We ran HSE06 on ordered Cs1.5Rb0.5Se in #72 and found that its E_form is -1.17 eV per atom.

When Ta3Ag in #223 is calculated with PET-MAD-S 1.6 (machine-learned potential), the E_form is 0.25 eV per atom.

When Ba2SrTlO in #123 is calculated with BLYP, the E_form is -1.31 eV per atom.

When Zr2FeIr2CoGa2 in #115 is calculated with MACE-MPA-0 (machine-learned potential), the E_form is -0.53 eV per atom.

We ran LDA on YCuCoGe2 in #119 (remark: doubtful: it includes the strain energy of another functional's geometry) and found that its E_form is -0.59 eV per atom.

When La4SbSe2S in #69 is calculated with SevenNet-l3i5 (machine-learned potential), the E_form is -1.84 eV per atom.

We ran r2SCAN on ordered Cs0.25Rb0.25K0.5Cl in #10 and found that its E_form is -2.21 eV per atom.

When ScCu2Zn in P4/mmm is calculated with SCAN (remark: doubtful: it includes the strain energy of another functional's geometry), the E_form is -0.21 eV per atom.

We ran rev-vdW-DF2 on Nb2P in #62 (remark: doubtful: it includes the strain energy of another functional's geometry) and found that its E_form is -0.78 eV per atom.

We ran rSCAN on cadmium pyroarsenate (Cd2As2O7) in #2 and found that its E_form is -1.45 eV per atom.

When CoPd3Au2Sn8 in #6 is calculated with GAM (remark: doubtful: it includes the strain energy of another functional's geometry), the E_form is -0.13 eV per atom.

We ran TPSS on IrPt4Ni3Si4 in Pm (remark: doubtful: it includes the strain energy of another functional's geometry) and found that its E_form is -0.63 eV per atom.

We ran PBEsol on Nb2W7 in #164 and found that its E_form is -0.06 eV per atom.

We ran TM on Hf2VRu in #123 (remark: not the ground state) and found that its E_form is -0.32 eV per atom.

We ran PBEsol on Mn3Co4Si in #139 and found that its E_form is -0.23 eV per atom.

We ran r2SCAN+SOC on In2TiN3 in Cmmm and found that its E_form is -0.35 eV per atom.

When Cr2Fe in #63 is calculated with PBEsol, the E_form is 0.10 eV per atom.

We ran RPA@r2SCAN on rock-salt HgO in Fm-3m (started as I4/mmm) (remark: doubtful: it includes the strain energy of another functional's geometry) and found that its E_form is -0.27 eV per atom. Experiment gives HgO (Pnma) a formation enthalpy of -90.8 kJ/mol, or -0.471 eV/atom (298 K).

When Fe6CoNi3 in P4mm is calculated with PBEsol, the E_form is 0.01 eV per atom.

When AgSnBi2Te4 in #10 is calculated with PBEsol, the E_form is -0.14 eV per atom.

When sulfuryl chloride (SO2Cl2) in #43 is calculated with SevenNet-l3i5+D3(BJ) (machine-learned potential), the E_form is -0.85 eV per atom.

When Rh2Ir4In7Sn in #6 is calculated with PET-OMat-S (machine-learned potential), the E_form is -0.10 eV per atom.

When C9H7N3OSe in P-1 is calculated with r2SCAN+D3(BJ), the E_form is -0.11 eV per atom.

We ran SCAN on Cu2SiSe3 in Cmc21 (remark: doubtful: it includes the strain energy of another functional's geometry) and found that its E_form is -0.32 eV per atom.

When MgNi2O3 in #15 is calculated with HSE06 (remark: not the ground state), the E_form is -1.96 eV per atom.

We ran BEEF-vdW on HfNb2P in #63 and found that its E_form is -0.77 eV per atom.

When InAu2Sb in P4/mmm is calculated with HSE06 (remark: doubtful: it includes the strain energy of another functional's geometry), the E_form is -0.07 eV per atom.

When HfWS3Se in #160 is calculated with rVV10, the E_form is -1.03 eV per atom.

We ran RPA@r2SCAN on Ti4FeC2N3 in #160 and found that its E_form is -1.05 eV per atom.

We ran r2SCAN on MgCd2Sc6Pb3 in #12 and found that its E_form is -0.39 eV per atom.

We ran r2SCAN+rVV10 on Pb5ZnSTe5 in #156 and found that its E_form is -0.31 eV per atom.

We ran r2SCAN on Sc3MoN4 in #13 and found that its E_form is -1.80 eV per atom.